MnMo3Co4 [I4/mmm] was studied in GGA-PBEsol, where its formation energy equals 0.0 eV per atom. Within GGA-PBEsol, RbAlTe2 [I4/mcm] is found to have a formation energy of -0.8 eV per atom.